r2SCAN+rVV10 run on Rh (Fm-3m), Mo substituting for Rh, 1 in 27 finished: substitutional energy = -1.28 eV
hybrid DFT (HSE06) run on NaInGe2O6 (C2/c), sulfur on the oxygen site (2-fold site), 1 out of 24 finished: substitutional energy = 2.89 eV
optB88-vdW run on GST124 (R3m), iron on the germanium site, 1 out of 4 (remark: doubtful: it includes the strain energy of another functional's geometry) finished: substitutional energy = 1.52 eV
optPBE-vdW run on lithium indium selenide (I4_1/amd), chlorine on the selenium site, 1 out of 16 (remark: doubtful: it includes the strain energy of another functional's geometry) finished: substitutional energy = -1.41 eV